| Crystal | Symmetry | System | Theory | Remark | Result |
|---|---|---|---|---|---|
| 3C-SiC | F-43m | Ag on Si's site, 3C polytype, charge -2, spin 1/2, about C3v symmetry, nucleus: C with 3 Si at 1.83 to 1.84 Å and 1 Ag at 2.16 Å, with the most spin | r²SCAN on HSE06 geometries | in a test radical the isotropic part was over 25% off the all-electron value | A_iso(¹³C) 69.9 MHz; dipolar part of the ¹³C hyperfine interaction, (A∥ − A_iso)/2 39.0 MHz |
| cubic diamond (C) | - | substitutional beryllium neighboring a carbon vacancy, charge -3, spin 1/2, about Cs symmetry, nucleus: C with 4 C at 1.52 to 1.56 Å, 1.52 Å from the atom with the most spin, mean of 2 alike | HSE | - | A_iso(¹³C) -13.2 MHz; dipolar part of the ¹³C hyperfine interaction, (A∥ − A_iso)/2 0.67 MHz; spin density integrated over the atom's Voronoi cell -0.004 electrons; PAW-sphere s spin population of the atom -0.002 electrons; site-projected net spin of p character (PAW sphere) -0.009 electrons |